Calculated properties

Hf$_2$O$_7$Y$_2$ pyrochlore by r2SCAN -> density 7.51 g/cm³, energy above competing phases 34 meV/atom, cohesive energy 7.55 eV/atom